Simulation summary

Crystal; Case; Functional; Remark; Bulk-to-segregation-site energy difference for the solute, substitutional in bulk Al3Sc as reference (negative = exothermic segregation) [eV]
Al-site P at the [001] symmetric tilt Σ5 (310) boundary in the L1₂ intermetallic Al3Sc; solute on the Al site 0.4 Å away from the interface plane, boundary area of 1.06 nm² per solute atom; r2SCAN; not checked against measurements; -1.08